{"compound": "LiCuVF7", "space_group": "C2/c", "method": "r²SCAN+U", "remark": "the magnetic order is undecided", "largest atom-resolved magnetic moment [μB]": 0.78, "magnetization [T]": 0.09, "lowest energy among non-FM spin configurations, referenced to FM [meV per magnetic atom]": -9}